DFT results

- monoclinic ZnAsS3 [C2/m], +1% isotropic strain within the (001) plane: HSE06+D3 average volume per atom 21.4 A^3/atom
- MgCdAl4O8 [F-43m]: PBEsol+D4 average ε_∞ 3.412, mean long-wavelength refractive index 1.847, Δn (n_e − n_o) 0.000
- Co2Al3RuCu2 [I4mm]: DFT-r2SCAN mass density 7.084 g/cm³, average nearest-neighbor distance 2.488 Å, length of lattice vector a 4.041 Å, cell length c 12.26 Å, average distance between Ru and its 12 nearest neighbours 2.660 Å, average distance between Al and its 12 nearest neighbours 2.638 Å
- monoclinic VO4 [C2/c]: DSH calculated direct gap E_g,dir 3.037 eV
- BaCaZnAs2 [Cmc21]: DFT-PBEsol calculated energy band gap 0.45 eV
- rhombohedral RbIrS2 [R3m]: RPA@r2SCAN formation energy -0.88 eV/atom
- Cu2MoBr6 [R-3], +2.4% biaxial strain in the (0001) plane: DFT (LDA) total magnetic moment per atom 0.22 μB/atom
- orthorhombic LuAlTa2O8 [Imm2]: DFT-HSE06 (remark: without LO-TO splitting) highest-frequency Γ mode without LO–TO splitting 874 cm-1
- Ti2Au2C [R-3m]: PBEsol+DMFT largest persistent d-electron local moment in the paramagnet 0.068 μB, largest unscreened (instantaneous) d-shell local moment 1.563 μB, mass enhancement factor 1.100
- tetragonal AgCu2AsTe4 [I-42m]: optB88-vdW (remark: doubtful: it includes the strain energy of another functional's geometry) formation energy 0.01 eV/atom
- trigonal Ga3BN3P [P3m1]: B3PW91 calculated energy band gap 1.82 eV
- ZrAl2Ge [I4/mmm]: DFT-PBEsol calculated energy band gap 0.00 eV